Computed values

Crystal; Symmetry; Theory; Electronic permittivity by r2SCAN; expt.
CdZn2Sn3N6; I-4, #82; DFT-r2SCAN; 9.21; -
sodium metaaluminate; Pnma, #62; DFT-r2SCAN; 2.58; -
Ag3InF6; P42/mcm, #132; DFT-r2SCAN; 3.17; -
Al2GeSe4; R-3m, #166; DFT-r2SCAN; 7.69; -
CdZn3Ga4Sb4Te4; Cm, #8; DFT-r2SCAN; 10.92; -
CdAlSbS; R3m, #160; DFT-r2SCAN; 7.62; -
orthorhombic perovskite barium zirconium trisulfide; -; DFT-r2SCAN; 8.26; -
Cu2Cd2Zn5GeS10; C2; DFT-r2SCAN; 6.47; -
YCu2ScS4; P21/m; DFT-r2SCAN; 7.98; -
ZnSiN2; I-42d; DFT-r2SCAN; 4.85; -
Lu3Cu3Sb4; I-43d, #220; DFT-r2SCAN; 23.34; -
BeAu2O4; P4/nmm, #129; DFT-r2SCAN; 6.09; -
AgCuCdGeSe4; I-4, #82; DFT-r2SCAN; 11.52; -
Rb2MgZn2Si2H10; P-1; DFT-r2SCAN; 3.16; -
BaLuHO2; P3221, #154; DFT-r2SCAN; 4.13; -
zinc(II) sulfide; R3m, #160; DFT-r2SCAN; 5.43; ZnS (phase not stated): electronic permittivity 5.07 (square of refractive index, labelled sodium D line)